First-principles data

cation-codoped polar orthorhombic ZrO2 containing Ca (6.25% of cation sites) and Nb (12.5% of cation sites), stress-free, one quasi-random Zr26Nb4Ca2O64 cell, uniform polarization reversal with oxygen crossing the cation planes, through Pbcm
functional: DFT-PBEsol
remark: not checked against measurements
energy barrier for polarization reversal: 123.7 meV per formula unit
E_reversed − E_initial (dopants fixed in place): 3.4 meV per formula unit
half the switched polarization along c: 68.3 μC cm⁻²

Zn-doped polar orthorhombic Hf0.5Zr0.5O2 (Pca2₁) with Zn on 3.12% of cation sites and charge-compensating vacancies on 1.56% of O sites, (001) film at +2% biaxial strain, one quasi-random Zr16Hf15ZnO63 cell, uniform polarization reversal with the polar and spacer layers swapping roles
functional: DFT-PBEsol
remark: not checked against measurements
energy barrier for polarization reversal: 15.9 meV per formula unit
E_reversed − E_initial (dopants fixed in place): 10.9 meV per formula unit
half the switched polarization along c: 43.0 μC cm⁻²

indium- and lanthanum-codoped wurtzite AlN, with 16.7% and 16.7% of cation sites occupied, respectively, stress-free, one quasi-random Al32In8La8N48 cell, uniform polarization reversal through the layered hexagonal structure
functional: DFT (LDA)
remark: not checked against measurements
energy barrier for polarization reversal: 294.9 meV per formula unit
E_reversed − E_initial (dopants fixed in place): 0.2 meV per formula unit
half the switched polarization along c: 118.9 μC cm⁻²

cation-codoped polar orthorhombic ZrO2 containing Ba (3.12% of cation sites) and Ta (6.25% of cation sites), stress-free, one quasi-random Zr29Ta2BaO64 cell, uniform polarization reversal with the polar and spacer layers swapping roles
functional: HSE06 on r2SCAN+rVV10 geometries
remark: not checked against measurements
energy barrier for polarization reversal: 34.5 meV per formula unit

ZrO2 in the polar orthorhombic phase (space group Pca2_1, No. 29) with uncompensated V_O on 3.12% of O sites, (001) film at -2% biaxial strain, Zr32O62 cell, uniform polarization reversal with oxygen crossing the cation planes, through Pbcm
functional: DFT (LDA)
remark: not checked against measurements
energy barrier for polarization reversal: 99.4 meV per formula unit
E_reversed − E_initial (dopants fixed in place): 2.6 meV per formula unit
half the switched polarization along c: 64.1 μC cm⁻²

La-doped polar orthorhombic ZrO2 (Pca2₁) with La on 6.25% of cation sites and charge-compensating vacancies on 1.56% of O sites, (111) film at -2% biaxial strain, one quasi-random Zr30La2O63 cell, uniform polarization reversal with oxygen crossing the cation planes, through Pbcm
functional: DFT-PBEsol
remark: not checked against measurements
energy barrier for polarization reversal: 117.3 meV per formula unit
E_reversed − E_initial (dopants fixed in place): 11.2 meV per formula unit
half the switched polarization along c: 64.9 μC cm⁻²

Ba-doped polar orthorhombic Hf0.5Zr0.5O2 (Pca2₁) with Ba on 3.12% of cation sites and charge-compensating vacancies on 1.56% of O sites, (111) film at 0% biaxial strain, one quasi-random Zr16Hf15BaO63 cell, uniform polarization reversal through the tetragonal structure
functional: DFT (LDA)
remark: not checked against measurements
energy barrier for polarization reversal: 62.9 meV per formula unit
E_reversed − E_initial (dopants fixed in place): 49.7 meV per formula unit
half the switched polarization along c: 50.1 μC cm⁻²

wurtzite ZnO with S on 2.08% of the anion sites, stress-free, Zn48O47S cell, lowest unconstrained path found for polarization reversal in 48 formula units
functional: r2SCAN+rVV10
remark: not checked against measurements
energy barrier for polarization reversal: 63.7 meV per formula unit

Tm-doped polar orthorhombic HfO2 (Pca2₁) with Tm on 6.25% of cation sites and charge-compensating vacancies on 1.56% of O sites, stress-free, one quasi-random Hf30Tm2O63 cell, lowest unconstrained path found for polarization reversal in 32 formula units
functional: DFT-PBEsol
remark: not checked against measurements
energy barrier for polarization reversal: 51.5 meV per formula unit

calcium- and hafnium-codoped wurtzite AlN, with 16.7% and 16.7% of cation sites occupied, respectively, (0001) film at -1% biaxial strain, one quasi-random Al32Ca8Hf8N48 cell, uniform polarization reversal through the layered hexagonal structure
functional: r2SCAN+rVV10
remark: not checked against measurements
energy barrier for polarization reversal: 377.4 meV per formula unit
E_reversed − E_initial (dopants fixed in place): -15.6 meV per formula unit
half the switched polarization along c: 118.0 μC cm⁻²

Y–Gd co-doped polar o-phase ZrO2 (Pca2_1) with Y on 3.12% and Gd on 3.12% of cation sites, compensated by vacancies on 1.56% of O sites, stress-free, one quasi-random Zr30YGdO63 cell, uniform polarization reversal with the polar and spacer layers swapping roles
functional: r2SCAN+rVV10
remark: not checked against measurements
energy barrier for polarization reversal: 33.0 meV per formula unit
E_reversed − E_initial (dopants fixed in place): 16.2 meV per formula unit
half the switched polarization along c: 47.4 μC cm⁻²

magnesium- and tin-codoped wurtzite AlN, with 16.7% and 16.7% of cation sites occupied, respectively, stress-free, one quasi-random Al32Mg8Sn8N48 cell, uniform polarization reversal through the layered hexagonal structure
functional: DFT (LDA)
remark: not checked against measurements
energy barrier for polarization reversal: 195.5 meV per formula unit
E_reversed − E_initial (dopants fixed in place): -7.0 meV per formula unit
half the switched polarization along c: 128.0 μC cm⁻²

Be-substituted wurtzite ZnO (25% cation-site substitution), (0001) film at +3% biaxial strain, one quasi-random Zn36Be12O48 cell, uniform polarization reversal through the layered hexagonal structure
functional: r2SCAN+rVV10
remark: not checked against measurements
energy barrier for polarization reversal: 156.7 meV per formula unit
E_reversed − E_initial (dopants fixed in place): -2.9 meV per formula unit
half the switched polarization along c: 80.4 μC cm⁻²

polar orthorhombic (Pca21) Hf0.75Zr0.25O2 with Al on 6.25% of the cation sites and compensating vacancies on 1.56% of the O sites, stress-free, one quasi-random Hf23Zr7Al2O63 cell, uniform polarization reversal with oxygen crossing the cation planes, through Pbcm
functional: DFT-PBEsol
remark: not checked against measurements
energy barrier for polarization reversal: 146.7 meV per formula unit
E_reversed − E_initial (dopants fixed in place): 9.3 meV per formula unit
half the switched polarization along c: 71.4 μC cm⁻²

La-doped polar orthorhombic HfO2 (Pca2₁) with La on 6.25% of cation sites and charge-compensating vacancies on 1.56% of O sites, (001) film at +1% biaxial strain, one quasi-random Hf30La2O63 cell, uniform polarization reversal through the tetragonal structure
functional: HSE06 on r2SCAN+rVV10 geometries
remark: not checked against measurements; the tetragonal structure is no minimum here, so the path may pass by others
energy barrier for polarization reversal: 77.8 meV per formula unit

calcium- and silicon-codoped wurtzite GaN, with 8.33% and 8.33% of cation sites occupied, respectively, (0001) film at 0% biaxial strain, one quasi-random Ga40Ca4Si4N48 cell, uniform polarization reversal through the layered hexagonal structure
functional: HSE06 on r2SCAN+rVV10 geometries
remark: not checked against measurements
energy barrier for polarization reversal: 553.9 meV per formula unit

indium- and yttrium-codoped wurtzite AlN, with 12.5% and 12.5% of cation sites occupied, respectively, stress-free, one quasi-random Al36In6Y6N48 cell, uniform polarization reversal through the layered hexagonal structure
functional: DFT-r2SCAN
remark: not checked against measurements
energy barrier for polarization reversal: 263.5 meV per formula unit
E_reversed − E_initial (dopants fixed in place): 1.0 meV per formula unit
half the switched polarization along c: 120.7 μC cm⁻²

cation-codoped polar orthorhombic Hf0.5Zr0.5O2 containing Sc (12.5% of cation sites) and Mo (6.25% of cation sites), stress-free, one quasi-random Hf13Zr13Sc4Mo2O64 cell, uniform polarization reversal with the polar and spacer layers swapping roles
functional: DFT-r2SCAN
remark: not checked against measurements; another path to the same state is lower
energy barrier for polarization reversal: 36.5 meV per formula unit

cation-codoped polar orthorhombic ZrO2 containing La (3.12% of cation sites) and V (3.12% of cation sites), stress-free, one quasi-random Zr30LaVO64 cell, lowest unconstrained path found for polarization reversal in 32 formula units
functional: HSE06 on r2SCAN+rVV10 geometries
remark: not checked against measurements
energy barrier for polarization reversal: 12.5 meV per formula unit

Gd-doped polar orthorhombic HfO2 (Pca2₁) with Gd on 6.25% of cation sites and charge-compensating vacancies on 1.56% of O sites, (111) film at +3% biaxial strain, one quasi-random Hf30Gd2O63 cell, uniform polarization reversal through the tetragonal structure
functional: r2SCAN+rVV10
remark: not checked against measurements; the tetragonal structure is no minimum here, so the path may pass by others
energy barrier for polarization reversal: 36.5 meV per formula unit
E_reversed − E_initial (dopants fixed in place): 17.0 meV per formula unit
half the switched polarization along c: 38.9 μC cm⁻²
out-of-plane spontaneous polarization: 21.9 μC cm⁻²

lithium- and silicon-codoped wurtzite GaN, with 4.17% and 8.33% of cation sites occupied, respectively, stress-free, one quasi-random Ga42Si4Li2N48 cell, lowest unconstrained path found for polarization reversal in 48 formula units
functional: DFT-PBEsol
remark: not checked against measurements
energy barrier for polarization reversal: 103.1 meV per formula unit

zinc- and hafnium-codoped wurtzite AlN, with 16.7% and 16.7% of cation sites occupied, respectively, (0001) film at -2% biaxial strain, one quasi-random Al32Zn8Hf8N48 cell, uniform polarization reversal through the layered hexagonal structure
functional: r2SCAN+rVV10
remark: not checked against measurements
energy barrier for polarization reversal: 455.4 meV per formula unit
E_reversed − E_initial (dopants fixed in place): -8.2 meV per formula unit
half the switched polarization along c: 131.8 μC cm⁻²

Ga-doped polar orthorhombic ZrO2 (Pca2₁) with Ga on 6.25% of cation sites and charge-compensating vacancies on 1.56% of O sites, (001) film at 0% biaxial strain, one quasi-random Zr30Ga2O63 cell, uniform polarization reversal with the polar and spacer layers swapping roles
functional: HSE06 on r2SCAN+rVV10 geometries
remark: not checked against measurements
energy barrier for polarization reversal: 23.4 meV per formula unit

magnesium- and titanium-codoped wurtzite GaN, with 8.33% and 8.33% of cation sites occupied, respectively, (0001) film at -2% biaxial strain, one quasi-random Ga40Mg4Ti4N48 cell, uniform polarization reversal through the layered hexagonal structure
functional: DFT (LDA)
remark: not checked against measurements
energy barrier for polarization reversal: 573.0 meV per formula unit
E_reversed − E_initial (dopants fixed in place): 3.2 meV per formula unit
half the switched polarization along c: 142.1 μC cm⁻²

Fe-substituted wurtzite GaN (4.17% cation-site substitution), stress-free, one quasi-random Ga46Fe2N48 cell, uniform polarization reversal through the layered hexagonal structure
functional: DFT (LDA)
remark: not checked against measurements
energy barrier for polarization reversal: 463.8 meV per formula unit
E_reversed − E_initial (dopants fixed in place): 0.0 meV per formula unit

polar orthorhombic (Pca21) HfO2 with Sr on 3.12% of the cation sites and Nb on 6.25% of the cation sites, stress-free, one quasi-random Hf29Nb2SrO64 cell, uniform polarization reversal with the polar and spacer layers swapping roles
functional: r2SCAN+rVV10
remark: not checked against measurements; another path to the same state is lower
energy barrier for polarization reversal: 78.3 meV per formula unit

Ca-doped polar orthorhombic HfO2 (Pca2₁) with Ca on 6.25% of cation sites and charge-compensating vacancies on 3.12% of O sites, (111) film at -2% biaxial strain, one quasi-random Hf30Ca2O62 cell, uniform polarization reversal through the tetragonal structure
functional: HSE06 on r2SCAN+rVV10 geometries
remark: not checked against measurements; the tetragonal structure is distorted
energy barrier for polarization reversal: 47.4 meV per formula unit

Hf0.5Zr0.5O2:(La,H) in the polar Pca2₁ phase, 6.25% cation-site La and 3.12% anion-site H, stress-free, one quasi-random Hf15Zr15La2O62H2 cell, lowest unconstrained path found for polarization reversal in 32 formula units
functional: r2SCAN+rVV10
remark: not checked against measurements
energy barrier for polarization reversal: 39.8 meV per formula unit

cation-codoped polar orthorhombic ZrO2 containing Y (6.25% of cation sites) and W (3.12% of cation sites), stress-free, one quasi-random Zr29Y2WO64 cell, uniform polarization reversal with the polar and spacer layers swapping roles
functional: HSE06 on r2SCAN+rVV10 geometries
remark: not checked against measurements
energy barrier for polarization reversal: 29.6 meV per formula unit

polar orthorhombic (Pca21) Hf0.5Zr0.5O2 with Sc on 3.12% of the cation sites and H on 1.56% of the anion sites, stress-free, one quasi-random Zr16Hf15ScO63H cell, uniform polarization reversal through the tetragonal structure
functional: DFT (LDA)
remark: not checked against measurements
energy barrier for polarization reversal: 54.5 meV per formula unit
E_reversed − E_initial (dopants fixed in place): 4.0 meV per formula unit
half the switched polarization along c: 55.2 μC cm⁻²

Lu-doped polar orthorhombic ZrO2 (Pca2₁) with Lu on 6.25% of cation sites and charge-compensating vacancies on 1.56% of O sites, (001) film at +2% biaxial strain, one quasi-random Zr30Lu2O63 cell, uniform polarization reversal through the tetragonal structure
functional: DFT-r2SCAN
remark: not checked against measurements; the tetragonal structure is no minimum here, so the path may pass by others
energy barrier for polarization reversal: 24.1 meV per formula unit
E_reversed − E_initial (dopants fixed in place): 7.7 meV per formula unit
half the switched polarization along c: 39.2 μC cm⁻²

cation-codoped polar orthorhombic HfO2 containing Ca (6.25% of cation sites) and W (6.25% of cation sites), stress-free, one quasi-random Hf28Ca2W2O64 cell, uniform polarization reversal with the polar and spacer layers swapping roles
functional: r2SCAN+rVV10
remark: not checked against measurements; another path to the same state is lower
energy barrier for polarization reversal: 64.4 meV per formula unit